Computed values

K4NCl (P-6m2) by rev-vdW-DF2 (remark: doubtful) => density of states within about 0.2 eV of the Fermi level 0.178 states/eV per atom